DFT results

crystal & symmetry & case & theory & work function [eV] \\
\hline
CoPtNi & Imm2 & (010) surface, 8.9 Å film & optB88-vdW & 4.95 \\
titanium monosilicide (TiSi) & - & (010) film, roughly 7 Å in thickness, outermost Si sites occupied by Al & r2SCAN meta-GGA & 4.30 \\